anatase O2Ti [I41/amd, #141], Ni atom occupying a Ti lattice site (Ni_Ti), charge -1, spin 1/2, about D2d symmetry, nucleus: Ti with 6 O at 1.93 to 2.03 Å, 2.99 Å from the atom with the most spin, mean of 4 alike by DD-PBE0 on HSE06 geometries (remark: hardly checked against measurements for such a metal) → ⁴⁷Ti Fermi contact term a_iso 0.40 MHz, A_dip(⁴⁷Ti) (A∥ = A_iso + 2A_dip) -0.20 MHz